Calculated properties

At the DFT-r2SCAN level, tetragonal As1 Gd1 Rh1 (#109) shows a magnetic moment of 0.00 μ_B/atom.
According to DFT-HSE06, tetragonal Cl2 Te1 Zn2 (#119) has a theoretical direct band gap of 2.63 eV.